Calculated properties

Compound, Space group, Method, Cell volume per atom [Å3/atom]
CrPt₇, "Fm3̄m, no. 225", OFR2, 14.9